We ran r2SCAN+rVV10//rev-vdW-DF2 on CHCHCHCHCH_ad → CHCHCCHCH_ad + H_ad on TiSi2(021) (C49 phase, Si termination, axes b > c > a) (remark: the same calculation in rev-vdW-DF2 missed its lab check; the barrier may be too low, as DFT didn't follow the whole path) and found that its activation energy (Ea) relative to the adsorbed reactant state is 0.20 eV.

We ran RPBE//rev-vdW-DF2 on SiHBr_ads → SiH_ads + Br_ads on silicon-terminated tetragonal WSi2(112) (remark: the surface itself rearranges) and found that its activation energy (Ea) relative to the adsorbed reactant state is 0.15 eV.

We ran optB88-vdW//rev-vdW-DF2 on the reaction Mo(NH)(PF3)2* → MoN(PF3)2* + H* on Mo/N-terminated β-Mo2N(001) (remark: the same calculation in rev-vdW-DF2 missed its lab check) and found that its activation energy (Ea) relative to the adsorbed reactant state is 1.23 eV.

When dissociation of adsorbed H2 into 2 adsorbed H atoms on Mo(110) at an O precoverage of 10.7 nm⁻² (supercell area of 1.12 nm²) is calculated with rev-vdW-DF2 (remark: this method missed its lab check on clean surfaces' barriers; the layer has a lower arrangement that the search missed), the activation energy (Ea) relative to the adsorbed reactant state is 0.18 eV, the saddle-point energy with respect to the gaseous reactant is -0.08 eV and the ETS(covered) − ETS(clean), both relative to the gas phase is 0.25 eV.

We ran RPBE//rev-vdW-DF2 on the transfer of one O atom from adsorbed CH3C(O)2CHC(CH3)O to the Rh(111) surface to leave adsorbed acetylacetonate (acac: acetylacetonate) and found that its activation energy (Ea) relative to the adsorbed reactant state is 0.32 eV.

We ran r2SCAN+rVV10//rev-vdW-DF2 on N(CH3)2(ads) → CH3NCH2(ads) + H(ads) on IrAl(110) with mixed Al/Ir termination (remark: the same calculation in rev-vdW-DF2 missed its lab check) and found that its activation energy (Ea) relative to the adsorbed reactant state is 0.30 eV.

We ran RPBE//rev-vdW-DF2 on the reaction SiI3N(CH3)2* → N(CH3)2* + SiI3* on Si-terminated TaSi2(10-12) (remark: only an estimate, as no saddle converged; further bonds break past the saddle; the reactant is unbound in this method, so this means little) and found that its activation energy (Ea) relative to the adsorbed reactant state is 0.22 eV.

We ran r2SCAN+rVV10//rev-vdW-DF2 on the reaction Ti(N(CH3)2)(NH2)(Cp)* → Ti(HN(CH3)2)Cp(NH)* on N/Ti-terminated TiN(100) (remark: the same calculation in rev-vdW-DF2 missed its lab check; further bonds break past the saddle) and found that its activation energy (Ea) relative to the adsorbed reactant state is 1.80 eV.

When the reaction Al(Me-amd)(CH3)* → Al(Me-amd)* + CH3* on Ru(10-11) (Me-amd: N,N'-dimethylacetamidinate) is calculated with optB88-vdW//rev-vdW-DF2 (remark: the same calculation in rev-vdW-DF2 missed its lab check), the activation energy (Ea) relative to the adsorbed reactant state is 0.59 eV.

We ran r2SCAN+rVV10//rev-vdW-DF2 on the elementary step SiHCl3* + * → SiHCl2* + Cl* on Cu(111) (remark: the same calculation in rev-vdW-DF2 missed its lab check) and found that its activation energy (Ea) relative to the adsorbed reactant state is 0.66 eV and its saddle-point energy with respect to the gaseous reactant is 0.16 eV.

When CH2OH_ads → CHOH_ads + H_ads on silicon-terminated tetragonal MoSi2(112) is calculated with optB88-vdW//rev-vdW-DF2 (remark: the same calculation in rev-vdW-DF2 missed its lab check; the barrier may be too low, as DFT didn't follow the whole path), the activation energy (Ea) relative to the adsorbed reactant state is 1.49 eV.

We ran rev-vdW-DF2 on Ni(CH2CHCH2)2(ads) → Ni(CH2CHCH2)(CH2CHCH)(ads) + H(ads) on NiAl(110) with mixed Al/Ni termination (remark: this method missed its lab check) and found that its activation energy (Ea) relative to the adsorbed reactant state is 0.64 eV and its saddle-point energy with respect to the gaseous reactant is -0.32 eV.

When Al(CH3)3I* dissociation into Al(CH3)2I* and CH3* on the Al-terminated θ-CuAl2(001) surface is calculated with r2SCAN+rVV10//rev-vdW-DF2 (remark: the same calculation in rev-vdW-DF2 missed its lab check), the activation energy (Ea) relative to the adsorbed reactant state is 0.45 eV.

When the cleavage of adsorbed TaNF into adsorbed TaF and one N adatom on the N-terminated (10-11) face of epsilon-TaN is calculated with RPBE//rev-vdW-DF2 (remark: the saddle has no imaginary mode on a rigid slab), the activation energy (Ea) relative to the adsorbed reactant state is 1.35 eV.

We ran r2SCAN+rVV10//rev-vdW-DF2 on SiF4(ads) → SiF3(ads) + F(ads) on Ti5Si3(0001) with mixed Si/Ti termination (remark: the same calculation in rev-vdW-DF2 missed its lab check; run without spin, with rev-vdW-DF2's change with spin added; the program warned about an electronic state; the barrier may be too low, as DFT didn't follow the whole path) and found that its activation energy (Ea) relative to the adsorbed reactant state is 0.17 eV and its saddle-point energy with respect to the gaseous reactant is -1.46 eV.

When the reaction AlH3(N(CH3)3)* → AlH2(N(CH3)3)* + H* on Al-terminated RuAl(100) precovered with 2.5 acac per nm² (1.61 nm² cell, acac: acetylacetonate) is calculated with optB88-vdW//rev-vdW-DF2 (remark: the same calculation in rev-vdW-DF2 missed its lab check on clean surfaces' barriers), the activation energy (Ea) relative to the adsorbed reactant state is 1.05 eV and the saddle-point energy with respect to the gaseous reactant is -0.82 eV.

When the reaction SiF3N(CH3)2* → SiF2N(CH3)2* + F* on Si-terminated CoSi2(111) is calculated with RPBE//rev-vdW-DF2 (remark: the saddle is mainly another motion than the bond's breaking; the reactant is unbound in this method, so this means little), the activation energy (Ea) relative to the adsorbed reactant state is 0.78 eV.

We ran rev-vdW-DF2 on the elementary step CH2* + * → CH* + H* on W(110) (remark: this method missed its lab check) and found that its activation energy (Ea) relative to the adsorbed reactant state is 0.18 eV.

When the reaction Ru(chd)(CO)3* → Ru(chd)(CO)2* + CO* on Ru/Si-terminated CsCl-type RuSi(110) precovered with 12.9 Si per nm² (1.7 nm² cell, chd: 1,3-cyclohexadiene) is calculated with r2SCAN+rVV10//rev-vdW-DF2 (remark: the same calculation in rev-vdW-DF2 missed its lab check on clean surfaces' barriers), the activation energy (Ea) relative to the adsorbed reactant state is 0.83 eV and the saddle-point energy with respect to the gaseous reactant is 0.06 eV.

When the reaction HN(CH3)2* → CH3NHCH2* + H* on Ni(111) is calculated with optB88-vdW//rev-vdW-DF2 (remark: the same calculation in rev-vdW-DF2 missed its lab check), the activation energy (Ea) relative to the adsorbed reactant state is 0.94 eV and the saddle-point energy with respect to the gaseous reactant is -0.31 eV.

We ran optB88-vdW//rev-vdW-DF2 on loss of one I atom from adsorbed Al(CH3)2ClI to the surface, forming Al(CH3)2Cl* and I*, on Al-terminated Al3Ti(110) (remark: the same calculation in rev-vdW-DF2 missed its lab check) and found that its activation energy (Ea) relative to the adsorbed reactant state is 0.51 eV.

When dissociation of adsorbed OH into adsorbed H and adsorbed O on Si-terminated RhSi(011) with the MnP structure (b < a < c setting) is calculated with r2SCAN+rVV10//rev-vdW-DF2 (remark: the same calculation in rev-vdW-DF2 missed its lab check), the activation energy (Ea) relative to the adsorbed reactant state is 1.66 eV.

When the reaction C2* → 2 C* on Ni/Si-terminated NiSi(010) (axes b < a < c) is calculated with rev-vdW-DF2 (remark: this method missed its lab check; the surface itself rearranges), the activation energy (Ea) relative to the adsorbed reactant state is 1.35 eV.

We ran RPBE//rev-vdW-DF2 on the reaction Nb(CO)* → Nb* + CO* on Si-terminated NbSi2(10-12) (remark: the surface itself rearranges) and found that its activation energy (Ea) relative to the adsorbed reactant state is 0.50 eV.